DFT results

According to rev-vdW-DF2, MoCp(CO)2(NO) adsorbed on Mo(110) precovered with 4.6 O per nm² (1.75 nm² cell) has a largest C-O bond length inside the adsorbate of 1.36 Å, a Mo–N bond distance in the adsorbate of 2.00 Å and a N–O bond distance in the adsorbate of 1.46 Å.